crystal & case & theory & remark & result \\
\hline
free-standing (100) slab of tetragonal (P42/nmc) HfO$_{2}$ with 8 cation layers & indexed with a = 3.6 Å, b = 3.6 Å, c = 5.2 Å, 1 × (O → NH) per 37 Å² on each surface & one-shot HSE06 on r²SCAN+rVV10 orbitals and geometries & not checked against measurements; the film left that phase as it relaxed, and what it became depends on the search; sensitive to the arrangement of H; the k-mesh can miss a band edge & average ionization potential of the two surfaces 5.94 eV; average electron affinity (EA) of the top and bottom surfaces 1.05 eV; computed band gap (counting any surface states) 4.89 eV \\
Pca2_1 ZrO$_{2}$ (010) slab in vacuum (6 cation layers) & polar axis along c, 2 H$_{2}$O adsorbed on each surface per 27 Å² cell & one-shot HSE06 on r²SCAN+rVV10 orbitals and geometries & this method missed its lab check; sensitive to the arrangement of H; the k-mesh can miss a band edge & IP (bulk VBM, average of both sides) 7.95 eV \\
free-standing Hf$_{0.5}$Zr$_{0.5}$O$_{2}$ slab (parent phase: monoclinic P21/c, orientation: (110), cation layers: 8) & strained +3% along both in-plane axes, Hf and Zr on alternating atomic planes, nothing adsorbed & HSE06 on r²SCAN+rVV10 geometries & this method missed its lab check; the k-mesh can miss a band edge & IP (bulk VBM, average of both sides) 6.76 eV \\